Ti₂Co₃Al₃(112̄0) surface (R3m), t_film = 5.5 Å
functional: PET-OMat-S (machine-learned potential)
specific surface energy: 1.35 J/m^2

LaPd₂In(101̄0) surface (P6₃/mmc), t_film = 8.0 Å
functional: r2SCAN
remark: doubtful: it includes the strain energy of another functional's geometry
specific surface energy: 1.31 J/m^2

L12 Fe₃Ga(111) surface, t_film = 8.4 Å
functional: PBE
specific surface energy: 1.85 J/m^2

InAlSb₂(112̄0) surface (P3m1), t_film = 4.5 Å
functional: PET-MAD-S 1.6 (machine-learned potential)
specific surface energy: 0.43 J/m^2